Simulation summary

With HSE06, we obtain for Tl3Mg2USe6 (C2/m, monoclinic) a computed band gap of 1.6 eV.

Calculations on Sb2AsSe2 (C2/m, monoclinic) with r2SCAN+rVV10 yield a computed band gap of 0.1 eV.

Calculations on SrV3O7 (Pnma) with HSE06 yield a computed band gap of 3.8 eV.

With HSE06, we obtain for C14H12ClCuN2O4 (C2/c) a computed band gap of 2.3 eV.

With r²SCAN, we obtain for ZrO(SeO4) (C2/c, monoclinic) a computed band gap of 3.2 eV.

Calculations on Ba2HgTeO6 (C2/m, monoclinic) with HSE06 yield a computed band gap of 2.1 eV.

Calculations on BaYAgSe2S (Cmcm, orthorhombic) with HSE06 yield a computed band gap of 2.2 eV.

With HSE06, we obtain for BaFeSi (Cmcm, orthorhombic) a computed band gap of 0.0 eV.

With HSE06, we obtain for Bi2(SeO3)2(SeO4) (C2/c, monoclinic) a computed band gap of 5.0 eV.

With HSE06, we obtain for Ca2Mn2Si2C (C2/m, monoclinic) a computed band gap of 0.0 eV.

Calculations on Y3In5 (Cmcm, orthorhombic) with r²SCAN yield a computed band gap of 0.0 eV.

With HSE06, we obtain for MgZrSe3 (P21/m) a computed band gap of 1.2 eV.

With r²SCAN, we obtain for Mg2InN (R-3m, rhombohedral) a computed band gap of 0.0 eV.

Calculations on Sc8Ni3 (C2/m) with r²SCAN yield a computed band gap of 0.0 eV.

Calculations on C15H16N2O6 (P2_1, monoclinic) with HSE06 yield a computed band gap of 4.7 eV.

Calculations on CsMn(SeO4)2 (C2/m, monoclinic) with HSE06 yield a computed band gap of 2.8 eV.